r2SCAN+rVV10 run on SmN (Fm-3m), (100)-oriented surface (remark: 4f levels left out) finished: VBM depth below vacuum = 3.2 eV
r2SCAN run on LiNdTeS (R-3m), (0001)-oriented surface (remark: 4f levels left out) finished: VBM depth below vacuum = 4.5 eV